Simulation summary

## niobium diboride [#194], using the WB2 cell parameters
SCAN results
near-Fermi-level density of states (DOS, window half-width ≈ 0.4 eV): 0.117 states/eV per atom

## Sc6AsP4Bi [#12]
hybrid DFT (HSE06) results
near-Fermi-level density of states (DOS, window half-width ≈ 0.4 eV): 0.105 states/eV per atom

## HfTi2PdNi3P4 [Pm], -1% biaxial strain in the (001) plane
DFT (r2SCAN) results
near-Fermi-level density of states (DOS, window half-width ≈ 0.4 eV): 0.331 states/eV per atom
strain-induced change in total energy: 2.663 meV/atom
⟨σ_∥⟩ (tension positive): -3.077 GPa

## Au-Sn-Bi compound Au2SnBi [#164]
DFT (PBEsol) results
near-Fermi-level density of states (DOS, window half-width ≈ 0.4 eV): 0.402 states/eV per atom
configurational energy (P3m1 ordering taken as zero): -0.058 meV/atom

## Ga5AlN3As3 [P3m1], on the lattice of In5AlN3As3
DFT (r2SCAN) results
near-Fermi-level density of states (DOS, window half-width ≈ 0.4 eV): 0.149 states/eV per atom

## NbCo6Ag5 [Cmmm]
DFT (r2SCAN) results
near-Fermi-level density of states (DOS, window half-width ≈ 0.4 eV): 0.670 states/eV per atom
DOS spin polarization near E_F: -35.20 %
largest local spin magnetic moment μ_spin: 1.901 Bohr magnetons

## Fe-Ga-Al compound Fe4GaAl5 [#123], spin polarization neglected
hybrid DFT (HSE06) results
near-Fermi-level density of states (DOS, window half-width ≈ 0.4 eV): 0.366 states/eV per atom

## AgPb2As3 [Cc]
optB86b-vdW results
near-Fermi-level density of states (DOS, window half-width ≈ 0.4 eV): 0.263 states/eV per atom

## SiPdGe [Pnma]
DFT (PBEsol) results
near-Fermi-level density of states (DOS, window half-width ≈ 0.4 eV): 0.266 states/eV per atom

## Sc-Pd-Zn-Ga compound ScPd4ZnGa2 [#123], ordered, space group P4/mmm, 67% unlike pairs
DFT (r2SCAN) results
near-Fermi-level density of states (DOS, window half-width ≈ 0.4 eV): 0.394 states/eV per atom
energy per atom referenced to the P4/mmm-ordered phase with 100% unlike pairs: 4.247 meV/atom

## Nb2Sn2S7Se [#156]
LDA (VWN) results
near-Fermi-level density of states (DOS, window half-width ≈ 0.4 eV): 0.343 states/eV per atom

## ruthenium iron aluminum carbide (RuFe2AlC) [#123], 120° spin spiral
DFT-LDA results
near-Fermi-level density of states (DOS, window half-width ≈ 0.4 eV): 0.932 states/eV per atom
largest local spin magnetic moment μ_spin: 0.830 Bohr magnetons

## W18O49 [P2/m]
DFT (PBEsol) results
near-Fermi-level density of states (DOS, window half-width ≈ 0.4 eV): 0.188 states/eV per atom

## Mn2IrCo2NiAl2 [#74]
DFT (r2SCAN) results
near-Fermi-level density of states (DOS, window half-width ≈ 0.4 eV): 0.375 states/eV per atom
DOS spin polarization near E_F: 38.70 %
largest local spin magnetic moment μ_spin: 3.377 Bohr magnetons

## Cu6SnO8 [Fm-3m], at 6 GPa
BLYP results
near-Fermi-level density of states (DOS, window half-width ≈ 0.4 eV): 0.433 states/eV per atom

## mu-Nb7Ni6, +2% uniaxial deformation along [1-100], cell otherwise fixed
DFT (PBEsol) results
near-Fermi-level density of states (DOS, window half-width ≈ 0.4 eV): 1.050 states/eV per atom
strain-induced change in total energy: 5.323 meV/atom
uniaxial stress (+ tensile, − compressive): 6.649 GPa